First-principles data

* layer of atomic F on the ferromagnetic Co(0001) surface, 10.5 at./nm² of F: r2SCAN+rVV10 on rescaled rev-vdW-DF2 geometries (remark: the same calculation in rev-vdW-DF2 missed its lab check on pure metals; metastable, as a structure with another adatom moved lies lower) average adsorption energy per F atom relative to HF(g) − ½ H2(g), negative if exothermic -0.71 eV
* atomic F overlayer on PtSi(011) with Si termination, b < a < c, θ(F) = 5.1 nm⁻²: RPBE on rescaled rev-vdW-DF2 geometries (remark: the same calculation in rev-vdW-DF2 missed its lab check on pure metals) average adsorption energy per F atom relative to HF(g) − ½ H2(g), negative if exothermic -1.66 eV
* atomic F overlayer on RuAl(100) with Al termination, 9.8 at./nm² of F: r2SCAN+rVV10 on rescaled rev-vdW-DF2 geometries (remark: the same calculation in rev-vdW-DF2 missed its lab check on pure metals) average adsorption energy per F atom relative to HF(g) − ½ H2(g), negative if exothermic -1.82 eV
* layer of F adatoms on Al/Co-terminated CoAl(110), 4.4 at./nm² of F: r2SCAN+rVV10 on rescaled rev-vdW-DF2 geometries (remark: the same calculation in rev-vdW-DF2 missed its lab check on pure metals; the slab may have a lower magnetic state) average adsorption energy per F atom relative to HF(g) − ½ H2(g), negative if exothermic -1.26 eV
* a layer of atomic F on the stepped Ir(211) surface, 5.5 F atoms/nm²: RPBE on rescaled rev-vdW-DF2 geometries (remark: the same calculation in rev-vdW-DF2 missed its lab check on pure metals) average adsorption energy per F atom relative to HF(g) − ½ H2(g), negative if exothermic -0.02 eV